Calculated properties

formula  system  functional  remark  reactive adsorption energy from the gas (negative if exothermic) [eV]
B2H6 adsorbed on fluorinated rutile TiO2(110), with 5.2 terminal F and 5.2 bridging F per nm²  coverage 0.87 per nm², reacted: split into B2H5F (with F from the surface, unbound) and HF (with F from the surface, unbound), 1 B-H bond opened  r²SCAN+rVV10  not checked against measurements; electrons probably enter the slab's conduction band, so it's sensitive to the cell and method; depends on the slab's thickness; the surface is metastable, as it has a lower form; other products may be lower  -1.05
adsorbed SiHCl<sub>3</sub> on clean GaN(10-10)  coverage 1.01 per nm², reacted: split into SiHCl2 (on Ga and N) and Cl (on Ga), 1 Si-Cl bond opened  HSE06-D3//r²SCAN+rVV10  not checked against measurements; other products may be lower  -3.44
H<sub>2</sub>O<sub>2</sub> over W(110) half covered by a (2×1) O adlayer in threefold hollows  coverage 0.88 per nm², reacted: split into 2 × OH (on W), 1 O-O bond opened  r²SCAN+rVV10  not checked against measurements; other products may be lower  -6.17
tricarbonyl(1,3-cyclohexadiene)ruthenium adsorbed on bare Cu2O(111)  coverage 0.81 per nm², reacted: split into RuC3O3 (on Cu and O) and C6H8 (on Cu), 4 Ru-C bonds opened  HSE06-D3//r²SCAN+rVV10  not checked against measurements; other products may be lower  -1.85
SiBr4 adsorbed on bare cubic TaN(100), distorted  coverage 0.65 per nm², reacted: split into SiBr2 (on N and Ta) and 2 × Br (on Ta), 2 Br-Si bonds opened  rev-vdW-DF2  the same calculation in r2SCAN+rVV10 missed its lab check; the thin slab distorts; the surface is metastable, as it has a lower form; other products may be lower  -4.38
acetylacetone (enol) adsorbed on bare tetragonal SrTiO3(001), SrO-ended  coverage 0.83 per nm², reacted: split into C5H7O2 (on Sr) and H (on O), 1 O-H bond opened  r²SCAN+rVV10  the real surface's reconstruction is left out; other products may be lower  -2.52
W(NtBu)2(NMe2)2 adsorbed on bare AlN(10-10)  coverage 0.59 per nm², reacted: split into WC10H24N3 (on Al and N) and C2H6N (on Al), 1 W-N bond opened  RPBE-D3//r²SCAN+rVV10  not checked against measurements; other products may be lower  -4.66
BuSH adsorbed on bare monoclinic ZrO2(-111)  coverage 0.75 per nm², reacted: split into C4H9S (on Zr) and H (on O), 1 S-H bond opened  RPBE-D3//r²SCAN+rVV10  not checked against measurements; other products may be lower  -1.33